PBEsol gives the Ru_Fe defect in tetragonal FeNi6Rh (space group P4/mmm) (1 in every 4 substituted) a density of electronic states g(E) within roughly 0.4 eV on either side of the Fermi level of 1.408 states/eV per atom, a spin polarisation in the vicinity of the Fermi level of -37.50 %, a total spin magnetic moment of the cell of 26.9 μB and a largest on-site spin moment of 2.897 μB.
HISS gives orthorhombic HNaSb2Sr3(100) surface (space group Immm) (9.4-Å-thick slab) a calculated min. direct gap of 0.535 eV.
HSE03 gives the Au_Pt defect in cubic AlCuIrPt (space group F-43m) (1 in every 8 substituted) a density of electronic states g(E) within roughly 0.4 eV on either side of the Fermi level of 0.244 states/eV per atom.
HSE06 predicts that Cu substituting for Ge in Sc2CoAl4Ge2 (space group I4/mmm) (1 in 8) has a density of electronic states g(E) within roughly 0.4 eV on either side of the Fermi level of 0.277 states/eV per atom.
PBEsol gives a neutral Lu vacancy (8-fold site) in Lu5Tl3 (space group P63/mcm) (32-atom cell, Tl-rich) a defect formation enthalpy ΔHf of 1.8 eV.
r2SCAN+D3(BJ) predicts that a free-standing 2D crystal of monoclinic HfSe6SnTa (space group Cm) (2 ML) has a density of electronic states g(E) within roughly 0.2 eV on either side of the Fermi level of 0.232 states/eV per atom.
rVV10 gives Co substituting for Se (site 2 of 3) in ZrSe3 (space group P21/m) (1 in 24) (remark: doubtful) a ΔE_sub of 1.2 eV.
Experimentally, Ca3N2 (Ia-3) has a formation enthalpy of -108.2 kcal/mol (298 K). PBEsol+D3(BJ) gives rhombohedral calcium nitride (Ca3N2) (space group R-3c) (remark: doubtful: it includes the strain energy of another functional's geometry) an E_f of -1.0 eV/atom.
rVV10 gives a free-standing 2D crystal of monoclinic hafnium pentatelluride (HfTe5) (space group Cm) (3 ML) (remark: doubtful) a conduction band minimum below the vacuum level of 4.7 eV.
PBEsol gives monoclinic Co2Fe4Ti7 (space group C2/m) an E_f of -0.3 eV/atom.
PBEsol gives the neutral V_C defect (next to 4 Hf and 2 Ta) in orthorhombic C3Hf2NTa2 (space group Pmmm) (32-site supercell) a density of electronic states g(E) within roughly 0.4 eV on either side of the Fermi level of 0.279 states/eV per atom.
r²SCAN predicts that CoEuO3 perovskite(100) surface (10.6-Å-thick slab) (remark: doubtful) has a work function of 5.1 eV.
r²SCAN gives tetragonal CdIn2P4Sn (space group I-42m) a volume of 26 A^3/atom.
SevenNet-0 (machine-learned potential) predicts that orthorhombic BO2SeY(100) surface (space group Cmc21) (11.2-Å-thick slab) has an E_surf of 0.3 J/m^2.
vdW-DF3-opt1 gives rhombohedral Ni2Ru5(10-11) surface (space group R-3m) (11.4-Å-thick slab) a work function of 5.0 eV.
SOGGA gives orthorhombic In4S2SeTe3 (space group Imm2) (remark: doubtful: it includes the strain energy of another functional's geometry) an E_f of -0.2 eV/atom.
PBEsol gives monoclinic Ag3RbSe2 (space group C2/m) a density of electronic states g(E) within roughly 0.4 eV on either side of the Fermi level of 0.119 states/eV per atom.
PBEsol gives orthorhombic SSbSc2(001) surface (space group Pnma) (13.1-Å-thick slab) a density of electronic states g(E) within roughly 0.2 eV on either side of the Fermi level of 0.801 states/eV per atom.
r²SCAN gives orthorhombic Cu2I3Rb(001) surface (space group Pnma) (16.6-Å-thick slab) an E_vac − E_VBM of 5.3 eV.
r2SCAN+rVV10 gives the neutral V_Pd defect in tetragonal CaPdY2 (space group P4/mmm) (32-site supercell) a density of electronic states g(E) within roughly 0.4 eV on either side of the Fermi level of 0.998 states/eV per atom.
r²SCAN predicts that the neutral Al_Mo defect (next to 9 Al and 3 Ni) in triclinic Al9Mo2Ni (space group P1) (36-site supercell) has a density of electronic states g(E) within roughly 0.4 eV on either side of the Fermi level of 0.318 states/eV per atom.
PET-MAD-S 1.6 (machine-learned potential) gives the Sn_In defect (site 5 of 5) in monoclinic AlAs6In5 (space group Pm) (1 in every 10 substituted) a ΔE_sub of 0.6 eV.
r²SCAN predicts that hexagonal AgCuSr(11-20) surface (space group P-6m2) (8.9-Å-thick slab) has a calculated band gap of 0.0 eV.
MVS gives tetragonal Ni8Sb(001) surface (space group I4/mmm) (5.4-Å-thick slab) a net magnetic moment μ of 0.5 Bohr magnetons per atom.
SOGGA gives tetragonal Ge2HfNi (space group P4/nmm) (remark: doubtful: it includes the strain energy of another functional's geometry) an E_f of -0.6 eV/atom.
r²SCAN gives a neutral Sb vacancy (4-fold site) in Ca2Pd4ZnSb3 (space group P-4m2) (30-atom cell, from the pure elements) a defect formation enthalpy ΔHf of 2.1 eV.
HISS gives a free-standing 2D crystal of cobalt(III) chloride (CoCl3) an E_vac − E_VBM of 8.9 eV.
r2SCAN+D3(BJ) gives monoclinic Ge2SSe5Sn (space group Cm) an E_f of -0.3 eV/atom.
HSE06 gives monoclinic Pb7Se6Te(100) surface (space group C2/m) (13.6-Å-thick slab) an E_surf of 0.2 J/m^2.
HSE06 predicts that tetragonal Cu4La5Zn(101) surface (space group P4/mmm) (7.1-Å-thick slab) (remark: doubtful: it includes the strain energy of another functional's geometry) has an E_surf of 1.0 J/m^2.
PBEsol predicts that rhombohedral Au2InSb(11-20) surface (space group R-3m) (10.4-Å-thick slab) has an E_surf of 0.7 J/m^2.
r²SCAN gives the Ni_Ru defect in tetragonal CuRu2Sc3 (space group P4/mmm) (with 25% nickel) a density of electronic states g(E) within roughly 0.4 eV on either side of the Fermi level of 0.554 states/eV per atom.